DFT results

* Ge2BiSb3Te4Se4 (Cm): optB88-vdW (remark: doubtful: it includes the strain energy of another functional's geometry) E<sub>mix</sub> (ref. Ge<sub>2</sub>BiSb<sub>3</sub>Te<sub>8</sub> and Ge<sub>2</sub>BiSb<sub>3</sub>Se<sub>8</sub>, both Cm) 21.88 meV atom⁻¹
* BiGe<sub>2</sub>Sb<sub>3</sub>Se<sub>6</sub>Te<sub>2</sub> (Cm, No. 8): PET-OMat-S (machine-learned potential) (remark: doubtful: the cell and its end members may not have kept one structure) E<sub>mix</sub> (ref. Ge<sub>2</sub>BiSb<sub>3</sub>Te<sub>8</sub> and Ge<sub>2</sub>BiSb<sub>3</sub>Se<sub>8</sub>, both Cm) 5.370 meV atom⁻¹